Simulation summary

Compound, System, Functional, Remark, "log₁₀ k (T = 200 °C, k in s⁻¹)", "log₁₀ k (T = 300 °C, k in s⁻¹)", "log₁₀ k (T = 400 °C, k in s⁻¹)"
outward migration of oxygen at the Si/Ti-terminated (210) surface of TiSi, "axes b < c < a, 1.0 O atoms/nm², from its most stable site 2.15 to 4.3 Å deep to that up to 2.15 Å deep", BEEF-vdW + harmonic transition-state theory on rescaled rev-vdW-DF2 geometries and vibrations, not checked against measurements, 9.1, 9.7, 10.2
C diffusing inward at the Al-terminated γ-TiAl(110) surface, "indices of the four-atom cell, 1.5 C atoms/nm², from its most stable site on the surface to that up to 2.15 Å deep", RPBE + harmonic transition-state theory on rescaled rev-vdW-DF2 geometries and vibrations, not checked against measurements, -1.7, 0.9, 2.7